Crystal & Case & Functional & Remark & N–H bond length [Å] & N–Si bond length [Å] & N–Hf bond length to the adsorbate [Å] & H···acceptor distance of the hydrogen bond accepted from N [Å] \\
\hline
(0001) surface of β-Si$_3$N$_4$ with NH$_2$ and NH coverages of 6.0 and 6.0 nm⁻² & surface N atom (bonded to H and Si, and to Hf of the adsorbate; accepting an H bond from N; 0.1 Å above the adsorbate-free surface's top heavy atom) beside the adsorbed product of the step N-H* + Hf(NEtMe)4 → N-Hf(NEtMe)3* + HNEtMe, adsorbed at a surface density of 0.67 × 10¹⁴ per cm² & r2SCAN+rVV10 & the product may have lower forms & 1.01 & 1.71 & 2.11 & 2.22 \\